First-principles data

MgCdZnHgTe4 in Pmm2, No. 25, uniaxial [010] strain of -2% by r²SCAN -> orientationally averaged effective hole mass (harmonic average) 0.242 m₀, energy relative to the unstrained structure 1.964 meV atom⁻¹, uniaxial normal stress (compression negative) -0.942 GPa
Ga2InAs3 in Cmc21 by r²SCAN -> m_e* 0.04 m₀
Sn3S4Se2, ultrathin sheet, +3% in-plane biaxial strain by r²SCAN -> calculated band-gap energy 1.42 eV
PuCl3 in P63/mmc by LDA+U -> magnetization M 1.25 μB/atom
CrRh4CoAl2 in P4/mmm, No. 123 by PBEsol -> V/N 13.0 A^3/atom
Y3PdNiCuSi3 in P-6, No. 174 by r2SCAN+rVV10 -> DOS within ~0.2 eV of E_F 0.282 states/eV per atom
C12H4F4Cl2O2 in P-1, No. 2 by rVV10 (remark: without LO-TO splitting) -> highest Γ-point phonon frequency 3129 cm-1
Pb4Sb6S13 in P1, No. 1, under an applied pressure of 1.5 GPa by HSE06 -> calculated lowest direct bandgap 1.469 eV
C4H14Cl2CoN2O6 in P21/c, No. 14 by PBEsol -> magnetization M 0.10 μB/atom
KNp2Te6 in Immm, No. 71, under biaxial strain of +3% in the (001) plane by HSE06 -> DOS within ~0.2 eV of E_F 0.299 states/eV per atom
ZrTiIr4Cu2 in P4/mmm, No. 123, under an applied pressure of 6 GPa by vdW-DF2 -> DOS within ~0.4 eV of E_F 0.721 states/eV per atom
HfZrTiS6 in Cm, No. 8 by rev-vdW-DF2 (remark: doubtful) -> m_e* 0.67 m₀